DFT results

crystal & symmetry & system & functional & remark & result \\
\hline
Sc2SiSe & Cmcm & (010) surface plane, 10.4 Å film & SevenNet-0 (machine-learned potential) & - & surface energy γ 0.4 J/m2 \\
Hf5TiRh4 & P4/mmm & - & MVS & - & density of electronic states g(E) within roughly 0.2 eV on either side of the Fermi level 0.771 states/eV per atom \\
La2STe2 & Cmc21 & - & HSE06 & - & calculated E_g (direct) 1.881 eV \\
MoSi2-type Ti2Pd & I4/mmm & (101) surface, 5.9 Å film & r2SCAN & - & calculated bandgap energy 0.0 eV \\
CdHg4SeTe4 & P1 & - & LDA & doubtful: it includes the strain energy of another functional's geometry & ΔE_f -0.2 eV/atom \\
NbAuSe2 & P63/mmc & (11-20) surface plane, 8.5 Å film & HSE06 & - & calculated bandgap energy 0.0 eV \\
CaZn2GaSi & - & (100) thin film, about 8 Å thick (on the ordered crystal's own axes) & optB88-vdW & - & calculated bandgap energy 0.0 eV \\
Ti2MoAu & Fm-3m & (110) surface plane, 11.1 Å film & r2SCAN & - & surface energy γ 2.1 J/m2 \\
ZrTi3N4 & I4/mmm & (100) surface plane, 6.5 Å film & PBEsol & - & density of electronic states g(E) within roughly 0.2 eV on either side of the Fermi level 0.385 states/eV per atom \\
Ba3NiO4 & R-3c & Na substituting for Ba, 1 in 12 & r2SCAN & - & substitution energy 3.2 eV \\
D019 MoIr3 & - & (0001) surface plane, 6.6 Å film & PBEsol & - & calculated bandgap energy 0.0 eV \\
Ca2WO3F4 & Cc & - & r2SCAN & doubtful: it includes the strain energy of another functional's geometry & ΔE_f -3.3 eV/atom \\